[DFT-PBEsol] polar orthorhombic (Pca21) HfO2 with Al on 6.25% of the cation sites and Nb on 6.25% of the cation sites, (001) film at 0% biaxial strain, one quasi-random Hf28Al2Nb2O64 cell, uniform polarization reversal with the polar and spacer layers swapping roles (remark: not checked against measurements): polarisation switching barrier = 40.3 meV per formula unit, ΔE between final and initial polarization states, E_final − E_initial, with dopants kept on their original sites = 8.8 meV per formula unit, P_s along c (ΔP/2) = 49.7 μC/cm²
[HSE06 on r2SCAN+rVV10 geometries] Pca2₁ ZrO₂ with 6.25% Sn on the cation sites, (001) film at -2% biaxial strain, one quasi-random Zr30Sn2O64 cell, uniform polarization reversal with the polar and spacer layers swapping roles (remark: not checked against measurements): polarisation switching barrier = 41.4 meV per formula unit
[HSE06 on r2SCAN+rVV10 geometries] polar orthorhombic HfO₂ (space group Pca2_1) with 3.12% of the cations replaced by Ca and 6.25% by Ta, stress-free, one quasi-random Hf29Ta2CaO64 cell, uniform polarization reversal with oxygen crossing the cation planes, through Pbcm (remark: not checked against measurements): polarisation switching barrier = 193.1 meV per formula unit
[HSE06 on r2SCAN+rVV10 geometries] wurtzite AlN:O with 6.25% anion-site substitution and 2.08% of cation sites vacant for charge compensation, (0001) film at +3% biaxial strain, Al47N45O3 cell, lowest unconstrained path found for polarization reversal in 48 formula units (remark: not checked against measurements): polarisation switching barrier = 68.5 meV per formula unit